crystal  space group  case  theory  minimum O-Nb distance [Å]
niobium  Im-3m, No. 229  substitutional-interstitial Ta-O pair (Ta on the Nb site), 108-site supercell, 2.04 Å apart, sharing 4 host neighbours, O beside 5 Nb  r2SCAN  2.06